Computed values

Compound, Symmetry, Functional, Remark, Result
InLa₂Ge₂(301), "P4/mbm, No. 127", DFT-r2SCAN, -, work function Φ 3.32 eV
MoBi₂O₆(130), "Cmce, No. 64", DFT-r2SCAN, -, ionization energy 6.97 eV
V₄MnCoO₁₂, "C2/m, No. 12", r2SCAN+U, the magnetic order is undecided, magnetic moment per atom 0.11 μB per atom
Al₁₂FeMn(110), "Amm2, No. 38", DFT-r2SCAN, -, surface formation energy 1.32 J/m²